At the optB88-vdW//rev-vdW-DF2 level, the reaction RuCp2* → Ru(Cp)* + (Cp)* on Ru(0001) precovered with 5.0 O per nm² (slab cell with a surface area of 1.59 nm²) (remark: the same calculation in rev-vdW-DF2 missed its lab check on clean surfaces' barriers; DFT didn't follow the whole path; the clean surface's value is doubtful) shows a change in apparent activation energy relative to the clean surface, both measured from the gas phase of 0.23 eV.
At the optB88-vdW//rev-vdW-DF2 level, the reaction Mo(N(CH3)2)4* → Mo(N(CH3)2)3* + N(CH3)2* on Mo(110) precovered with 11.4 O per nm² (slab cell with a surface area of 1.75 nm²) (remark: the same calculation in rev-vdW-DF2 missed its lab check on clean surfaces' barriers; the layer has a lower arrangement that the search missed; the saddle has no imaginary mode on a rigid slab; the layer rearranges into a higher form than its reference, and a lower one may exist; getting through the layer probably has a higher barrier; it binds differently on the clean surface) shows a change in apparent activation energy relative to the clean surface, both measured from the gas phase of 1.78 eV.